Calculated properties

r2SCAN+rVV10//rev-vdW-DF2 gives the reaction Rh(CH2CHCH2)(CO)2* → Rh(CO)2* + CH2CHCH2* on Rh(100) (remark: the same calculation in rev-vdW-DF2 missed its lab check; it probably has a faster way to split) an intrinsic activation energy of the surface step, from the adsorbed reactant of 0.31 eV and an E_TS − E(gas-phase reactant) of -4.05 eV.

rev-vdW-DF2 predicts that the ligand dissociation step on Ir(111) (SiH3OC(CF3)(CHC(CF3)(O))* → hfac* + SiH3*) (hfac: hexafluoroacetylacetonate) (remark: this method missed its lab check; the path may rise further; it probably has a faster way to split; only an estimate, as no saddle converged; further bonds break past the saddle) has an intrinsic activation energy of the surface step, from the adsorbed reactant of 0.14 eV and an E_TS − E(gas-phase reactant) of -0.07 eV.